Simulation summary

crystal	theory	TS bond distance of the cleaving C–C bond [Å]	rigid-slab imaginary frequency at the first-order saddle point, given as a positive number [cm⁻¹]	Bader charge on the adsorbate in the transition state (net) [e]	ZPE difference between transition state and initial state [eV]
CHC(CF₃)O(ads) → CF₃CO(ads) + CH(ads) on Ir(211)	rev-vdW-DF2	1.81	475	-0.72	-0.10